DFT results

Co<sub>6</sub>CuAg<sub>2</sub>Al<sub>6</sub> (Fmmm) by r²SCAN (remark: doubtful: it includes the strain energy of another functional's geometry) -> excess enthalpy over a mechanical mixture of I4/mmm Co<sub>2</sub>CuAl<sub>2</sub> and I4/mmm Co<sub>2</sub>AgAl<sub>2</sub> 17.05 meV atom⁻¹